DFT results

r²SCAN gives a Si DB (Ge, O and Si back bonds) + Cl near the interface of HfO2/SiO2 with Si0.5Ge0.5(001) pseudomorphic to Si (Si0.5Ge0.5 side of interface 4, the lower (001) face of Si0.5Ge0.5 against SiO2, 0.4 Å in) (remark: one site in one model; the site was built around H, so may be tight; a lower structure may be missing; not checked against measurements) a binding energy (positive if bound) relative to a free Cl atom (charge 0 before and after) of 4.49 eV, a binding energy (positive if bound) relative to a free Cl atom (Fermi level at the VBM of Si0.5Ge0.5) of 4.49 eV, a binding energy (positive if bound) relative to a free Cl atom (Fermi level at mid-gap of Si0.5Ge0.5) of 4.49 eV and a binding energy (positive if bound) relative to a free Cl atom (Fermi level at the CBM of Si0.5Ge0.5) of 4.37 eV.
HISS gives an added Cl atom at a regular Si-Si bond near the Si4O5N2/Si(001) interface (Si side of interface 1, d = 1.0 Å) (remark: one site in one model; the passivant doesn't stay bonded at the defect; not checked against measurements) a binding energy (positive if bound) relative to a free Cl atom (Fermi level at the CBM of Si) of 2.35 eV.
r²SCAN predicts that a regular silicon-silicon bond with extra chlorine close to the interface between SiO2 and Si(001) (model 3) (Si side of interface 1, d = 1.6 Å) (remark: one site in one model; the passivant doesn't stay bonded at the defect; its depth differs with its charge; not checked against measurements) has a binding energy (positive if bound) relative to a free Cl atom (Fermi level at the CBM of Si) of 1.99 eV.
HISS predicts that an In dangling bond (backed by two As and one O) with added Cl near the interface of Al2O3 on In-terminated InAs(001) (0.5 Å into the InAs from interface 2, the lower cation-terminated (001) face of InAs against Al2O3) (remark: one site in one model; the site was built around H, so may be tight; a lower structure may be missing; includes a wider rearrangement of the stack; not checked against measurements) has a binding energy (positive if bound) relative to a free Cl atom (charge 0 before and after) of 2.88 eV.
HISS predicts that an N vacancy with added Cl near the interface of SiO2 on the polar faces of GaN (1.3 Å into the GaN from interface 1, the Ga face, (0001), of GaN against SiO2) (remark: one site in one model; the defect moves or rebonds away from this site; includes a wider rearrangement of the stack; not checked against measurements) has a binding energy (positive if bound) relative to a free Cl atom (charge 0 before and after) of 2.26 eV and a binding energy (positive if bound) relative to a free Cl atom (Fermi level at the CBM of GaN) of 1.75 eV.